bare a-InGaZnO4 surface, surface Zn atom (bonded to 4 O; 1.7 Å below the adsorbate-free surface's top heavy atom) beside reacted ZnEt2 (split into C2H5Zn (on O) and C2H5 (on In)), adsorption density 0.86 nm⁻² by PBEsol ΔSCF on r2SCAN+rVV10 geometries (remark: its lab check passed, but had no case like this; one small patch, and a learned potential made the glass; its calibration, in a metal, may not carry over; other products may be lower) => Zn 2p3/2 binding energy (referenced to the vacuum level of the adsorbate-free surface, calibrated to one measured line) 1027.40 eV
adsorbate-free wurtzite-type ZnO(10-10), surface Zn atom (bonded to 3 O, and to Cl of the adsorbate; level with the adsorbate-free surface's top heavy atom; one of 3 alike) beside the adsorbed product of the step MoO2Cl* → MoO2* + Cl* (earlier: MoO2Cl2 dissociates at its bond to Cl), adsorption density 0.75 nm⁻² by r2SCAN ΔSCF on r2SCAN+rVV10 geometries (remark: its lab check passed, but had no case like this; its calibration, in a metal, may not carry over; the product may have lower forms) => Zn 2p3/2 binding energy (referenced to the vacuum level of the adsorbate-free surface, calibrated to one measured line) 1026.72 eV
amorphous SiO2 film on amorphous InGaZnO4, mean line of the regular Zn atoms inside the amorphous InGaZnO4 in a stack by HSE06 ΔSCF (remark: one small model of the interface) => Zn 2p3/2 core level to amorphous InGaZnO4 VBM energy separation (calibrated to one measured peak) 1019.20 eV
bare Mo(110) slab, Zn atom (bonded to 4 Mo of the surface) of the adsorbed product of the step ZnEt* → Zn* + Et* (earlier: ZnEt2 dissociates at its bond to Et), adsorption density 0.89 nm⁻² by PBEsol ΔSCF on r2SCAN+rVV10 geometries (remark: its lab check passed, but had no case like this; its calibration, in a metal, may not carry over; the product may have lower forms) => Zn 2p3/2 core-level binding energy (CLBE, Fermi-level reference, aligned to one measured peak) 1021.15 eV
pristine (0001) facet of β-phase Si3N4, Zn atom (in C2H5Zn; bonded to C, and to 3 N and Si of the surface) of reacted ZnEt2 (split into C2H5Zn (on N and Si) and C2H5 (on Si)), adsorption density 0.67 nm⁻² by PBEsol ΔSCF on r2SCAN+rVV10 geometries (remark: its lab check passed, but had no case like this; the surface is metastable, as it has a lower form; its calibration, in a metal, may not carry over; other products may be lower; less sure, as electrons probably drifted into a level that the hole pulls down) => Zn 2p3/2 binding energy (referenced to the vacuum level of the adsorbate-free surface, calibrated to one measured line) 1028.36 eV
Si(100)-(2×1), with one H on each dimer atom, Zn atom (in CH3Zn; bonded to C, and to Si of the surface) of reacted ZnMe2 (split into CH3Zn (on Si) and CH3 (on Si)), coverage 0.85 per nm² by PBEsol ΔSCF on r2SCAN+rVV10 geometries (remark: its lab check passed, but had no case like this; its calibration, in a metal, may not carry over; other products may be lower) => Zn 2p3/2 binding energy (referenced to the vacuum level of the adsorbate-free surface, calibrated to one measured line) 1027.20 eV
bare NiSi(010), in the setting Pnma, whose b is the shortest axis, Zn atom (in C2H5Zn; bonded to C, and to 2 Si and 2 Ni of the surface) of reacted ZnEt2 (split into C2H5Zn (on Ni and Si) and C2H5 (on Si)), coverage 0.44 per nm² by PBEsol ΔSCF on r2SCAN+rVV10 geometries (remark: its lab check passed, but had no case like this; the thin slab distorts; the surface is metastable, as it has a lower form; its calibration, in a metal, may not carry over; other products may be lower) => Zn 2p3/2 core-level binding energy (CLBE, Fermi-level reference, aligned to one measured peak) 1021.27 eV
bare Ru(0001) slab, Zn atom (in C2H5Zn; bonded to C, and to 3 Ru of the surface) of the adsorbed product of the step ZnEt2 → ZnEt* + Et*, adsorption density 0.99 nm⁻² by RPBE ΔSCF on r2SCAN+rVV10 geometries (remark: its lab check passed, but had no case like this; its calibration, in a metal, may not carry over; the product may have lower forms) => Zn 2p3/2 core-level binding energy (CLBE, Fermi-level reference, aligned to one measured peak) 1020.87 eV